compound & symmetry & method & energy of formation [eV per atom] \\
\hline
SrRhAl & P4/nmm & r2SCAN & -0.63 \\